We ran PBEsol on tetragonal LuB2C2 (space group P4/mbm) and found that its formation energy is -0.44 eV per atom.
When the (101) surface of NaGaSe2 (space group I4/mcm) (7.4 Å film) is calculated with PBE0@PBE, the computed smallest direct gap is 3.527 eV.
When trigonal InGaSe2 (space group P-3m1) is calculated with MACE-MPA-0+D3(BJ) (machine-learned potential) (remark: without LO-TO splitting), the highest zone-center phonon is 261 cm⁻¹.
When a P_Si center (site 3 of 5) in trigonal SiC (space group P3m1) (1 in 20) is calculated with PBEsol (remark: doubtful: it includes the strain energy of another functional's geometry), the substitution energy is 1.62 eV.